Simulation summary

r2SCAN meta-GGA run on Cs3HSe2O8 phase III finished: electrons per atom (filled shells, Cs 5p) = 6.0, band centre from the valence band top (filled shells, Cs 5p) = -5.55 eV, electrons per atom (filled shells, H 1s) = 0.4, band centre from the valence band top (filled shells, H 1s) = -6.88 eV, electrons per atom (filled shells, Se 4p) = 1.4, band centre from the valence band top (filled shells, Se 4p) = -4.74 eV
r2SCAN meta-GGA run on Y3PdGa5 (space group P-62m) finished: electrons per atom (filled shells, Y 4d) = 2.1, band centre from the Fermi level (filled shells, Y 4d) = -2.40 eV, electrons per atom (filled shells, Pd 4d) = 9.2, band centre from the Fermi level (filled shells, Pd 4d) = -3.79 eV, electrons per atom (filled shells, Ga 4s) = 1.0, band centre from the Fermi level (filled shells, Ga 4s) = -6.86 eV
r2SCAN+rVV10 run on C13H9N3O6S2 (space group P-1) finished: electrons per atom (filled shells, N 2p) = 1.8, band centre from the valence band top (filled shells, N 2p) = -8.41 eV, electrons per atom (filled shells, S 3p) = 3.7, band centre from the valence band top (filled shells, S 3p) = -3.33 eV
r2SCAN meta-GGA run on TaRuAs (space group F-43m) finished: electrons per atom (filled shells, As 4p) = 3.6, band centre from the valence band top (filled shells, As 4p) = -4.06 eV
r2SCAN meta-GGA run on ordered Ta0.5Nb0.5SiSb (space group P4mm) finished: electrons per atom (filled shells, Sb 5s) = 1.5, band centre from the Fermi level (filled shells, Sb 5s) = -10.16 eV, electrons per atom (filled shells, Sb 5p) = 3.3, band centre from the Fermi level (filled shells, Sb 5p) = -3.94 eV
r2SCAN meta-GGA run on YOsB2 (space group Pnma) finished: electrons per atom (filled shells, Y 4d) = 2.1, band centre from the Fermi level (filled shells, Y 4d) = -3.03 eV, electrons per atom (filled shells, Os 5d) = 6.8, band centre from the Fermi level (filled shells, Os 5d) = -3.15 eV, electrons per atom (filled shells, B 2p) = 2.5, band centre from the Fermi level (filled shells, B 2p) = -4.28 eV
r2SCAN meta-GGA run on LaCu2Zn (space group R-3m) finished: electrons per atom (filled shells, La 5d) = 2.5, band centre from the Fermi level (filled shells, La 5d) = -2.10 eV, electrons per atom (filled shells, La 4f) = 0.2, band centre from the Fermi level (filled shells, La 4f) = -1.87 eV, electrons per atom (filled shells, Cu 3d) = 9.7, band centre from the Fermi level (filled shells, Cu 3d) = -3.31 eV
r2SCAN meta-GGA run on ScMgGa4 (space group Immm) finished: electrons per atom (filled shells, Sc 3d) = 2.0, band centre from the Fermi level (filled shells, Sc 3d) = -1.84 eV, electrons per atom (filled shells, Ga 4s) = 1.1, band centre from the Fermi level (filled shells, Ga 4s) = -7.07 eV, electrons per atom (filled shells, Ga 4p) = 2.4, band centre from the Fermi level (filled shells, Ga 4p) = -3.77 eV
r2SCAN meta-GGA run on La4IrSi (space group P21/m) finished: electrons per atom (filled shells, Si 3p) = 3.0, band centre from the Fermi level (filled shells, Si 3p) = -1.72 eV
r2SCAN+U run on GeVMoO6 (space group Pc) finished: electrons per atom (filled shells, Ge 4s) = 0.6, band centre from the valence band top (filled shells, Ge 4s) = -8.83 eV, electrons per atom (filled shells, Ge 4p) = 0.9, band centre from the valence band top (filled shells, Ge 4p) = -6.17 eV, electrons per atom (filled shells, V 3d) = 2.9, band centre from the valence band top (filled shells, V 3d) = -3.44 eV
r2SCAN+U+rVV10 run on ammineite (Cu(NH3)2Cl2) finished: electrons per atom (filled shells, Cu 3d) = 9.3, band centre from the valence band top (filled shells, Cu 3d) = -3.23 eV, electrons per atom (filled shells, N 2p) = 4.3, band centre from the valence band top (filled shells, N 2p) = -5.65 eV, electrons per atom (filled shells, H 1s) = 0.4, band centre from the valence band top (filled shells, H 1s) = -6.75 eV
r2SCAN meta-GGA run on NaSnBrF2 (space group P21/m) finished: electrons per atom (filled shells, Sn 5s) = 1.8, band centre from the valence band top (filled shells, Sn 5s) = -3.98 eV, electrons per atom (filled shells, Sn 5p) = 1.0, band centre from the valence band top (filled shells, Sn 5p) = -3.54 eV, electrons per atom (filled shells, Br 4p) = 5.5, band centre from the valence band top (filled shells, Br 4p) = -1.65 eV
r2SCAN meta-GGA run on Ti3SnCN (space group P-3m1) finished: electrons per atom (filled shells, C 2p) = 3.4, band centre from the Fermi level (filled shells, C 2p) = -3.63 eV, electrons per atom (filled shells, N 2p) = 4.2, band centre from the Fermi level (filled shells, N 2p) = -5.59 eV
r2SCAN+rVV10 run on Sr4N2Te (space group Cmcm) finished: electrons per atom (filled shells, N 2p) = 4.8, band centre from the valence band top (filled shells, N 2p) = -0.61 eV, electrons per atom (filled shells, Te 5s) = 1.8, band centre from the valence band top (filled shells, Te 5s) = -10.97 eV, electrons per atom (filled shells, Te 5p) = 5.3, band centre from the valence band top (filled shells, Te 5p) = -2.69 eV
r2SCAN+rVV10 run on La9Bi5O5 (space group P4/n) finished: electrons per atom (filled shells, Bi 6p) = 3.8, band centre from the Fermi level (filled shells, Bi 6p) = -2.42 eV, electrons per atom (filled shells, O 2p) = 4.7, band centre from the Fermi level (filled shells, O 2p) = -5.36 eV
r2SCAN+U+rVV10 run on KAgMoBr6 (space group C2/c) finished: electrons per atom (filled shells, Br 4p) = 5.4, band centre from the valence band top (filled shells, Br 4p) = -1.97 eV
r2SCAN+rVV10 run on Sc4GeCl6 (space group Pbam) finished: electrons per atom (filled shells, Sc 3d) = 1.7, band centre from the Fermi level (filled shells, Sc 3d) = -3.26 eV, electrons per atom (filled shells, Ge 4s) = 1.4, band centre from the Fermi level (filled shells, Ge 4s) = -9.18 eV, electrons per atom (filled shells, Ge 4p) = 3.4, band centre from the Fermi level (filled shells, Ge 4p) = -2.50 eV
r2SCAN meta-GGA run on ordered Hf1.5Zr0.5Cu (space group P4mm) finished: electrons per atom (filled shells, Hf 5d) = 3.1, band centre from the Fermi level (filled shells, Hf 5d) = -1.88 eV, electrons per atom (filled shells, Zr 4d) = 3.2, band centre from the Fermi level (filled shells, Zr 4d) = -1.68 eV, electrons per atom (filled shells, Cu 3d) = 9.7, band centre from the Fermi level (filled shells, Cu 3d) = -3.54 eV
r2SCAN meta-GGA run on ZrPd9Au2 (space group P4/mmm) finished: electrons per atom (filled shells, Zr 4d) = 2.7, band centre from the Fermi level (filled shells, Zr 4d) = -3.14 eV, electrons per atom (filled shells, Pd 4d) = 9.3, band centre from the Fermi level (filled shells, Pd 4d) = -2.51 eV, electrons per atom (filled shells, Au 5d) = 9.7, band centre from the Fermi level (filled shells, Au 5d) = -4.05 eV
r2SCAN+rVV10 run on C14H13N2O6V (space group P-1) finished: electrons per atom (filled shells, N 2p) = 3.3, band centre from the valence band top (filled shells, N 2p) = -4.77 eV, electrons per atom (filled shells, H 1s) = 0.7, band centre from the valence band top (filled shells, H 1s) = -5.98 eV, electrons per atom (filled shells, V 3d) = 3.0, band centre from the valence band top (filled shells, V 3d) = -4.56 eV
r2SCAN+rVV10 run on SrCaMgSbAs (space group Cmc21) finished: electrons per atom (filled shells, As 4p) = 5.0, band centre from the valence band top (filled shells, As 4p) = -1.61 eV
r2SCAN meta-GGA run on Cs2KGdF6 (space group I4/m) finished: electrons per atom (filled shells, Gd 4f) = 7.1, band centre from the valence band top (filled shells, Gd 4f) = -0.63 eV, electrons per atom (filled shells, F 2p) = 5.7, band centre from the valence band top (filled shells, F 2p) = -1.41 eV
r2SCAN meta-GGA run on Au2TiIn (space group Fm-3m) finished: electrons per atom (filled shells, In 5p) = 2.7, band centre from the Fermi level (filled shells, In 5p) = -3.97 eV
r2SCAN meta-GGA run on La2Ag4Zn3In (space group P-4m2) finished: electrons per atom (filled shells, Zn 3d) = 10, band centre from the Fermi level (filled shells, Zn 3d) = -7.39 eV, electrons per atom (filled shells, In 5s) = 1.4, band centre from the Fermi level (filled shells, In 5s) = -5.63 eV, electrons per atom (filled shells, In 5p) = 2.8, band centre from the Fermi level (filled shells, In 5p) = -2.46 eV
r2SCAN meta-GGA run on La6CoRu (space group R-3) finished: electrons per atom (filled shells, La 5d) = 2.1, band centre from the Fermi level (filled shells, La 5d) = -1.43 eV, electrons per atom (filled shells, La 4f) = 0.1, band centre from the Fermi level (filled shells, La 4f) = -1.44 eV, electrons per atom (filled shells, Co 3d) = 7.9, band centre from the Fermi level (filled shells, Co 3d) = -1.77 eV
r2SCAN meta-GGA run on ordered LaNiIn0.5Al0.5 (space group Cm) finished: electrons per atom (filled shells, In 5s) = 1.1, band centre from the Fermi level (filled shells, In 5s) = -5.92 eV, electrons per atom (filled shells, In 5p) = 2.2, band centre from the Fermi level (filled shells, In 5p) = -2.12 eV, electrons per atom (filled shells, Al 3p) = 2.2, band centre from the Fermi level (filled shells, Al 3p) = -2.28 eV
r2SCAN meta-GGA run on Y3Ag2Ga4 (space group C2/m) finished: electrons per atom (filled shells, Ga 4p) = 2.4, band centre from the Fermi level (filled shells, Ga 4p) = -2.70 eV
r2SCAN+rVV10 run on K6H2I3Br (space group C2/m) finished: electrons per atom (filled shells, Br 4p) = 5.8, band centre from the valence band top (filled shells, Br 4p) = -2.18 eV
r2SCAN meta-GGA run on Co3Ge7 (space group Im-3m) finished: electrons per atom (filled shells, Co 3d) = 8.0, band centre from the Fermi level (filled shells, Co 3d) = -2.39 eV, electrons per atom (filled shells, Ge 4s) = 1.5, band centre from the Fermi level (filled shells, Ge 4s) = -8.80 eV, electrons per atom (filled shells, Ge 4p) = 2.6, band centre from the Fermi level (filled shells, Ge 4p) = -4.48 eV
r2SCAN meta-GGA run on MgAu3Al2 (space group P4/mmm) finished: electrons per atom (filled shells, Au 5d) = 9.7, band centre from the Fermi level (filled shells, Au 5d) = -5.80 eV, electrons per atom (filled shells, Al 3p) = 2.5, band centre from the Fermi level (filled shells, Al 3p) = -4.99 eV
r2SCAN meta-GGA run on TlGd2CuS4 (space group Cmcm) finished: electrons per atom (filled shells, Cu 3d) = 9.7, band centre from the valence band top (filled shells, Cu 3d) = -1.96 eV, electrons per atom (filled shells, S 3p) = 4.7, band centre from the valence band top (filled shells, S 3p) = -3.03 eV
r2SCAN+rVV10 run on KPbBeBr5 (space group C2/c) finished: electrons per atom (filled shells, K 3p) = 6.0, band centre from the valence band top (filled shells, K 3p) = -12.60 eV, electrons per atom (filled shells, Pb 6s) = 2.0, band centre from the valence band top (filled shells, Pb 6s) = -6.54 eV, electrons per atom (filled shells, Pb 6p) = 1.4, electrons per atom (filled shells, Br 4p) = 5.4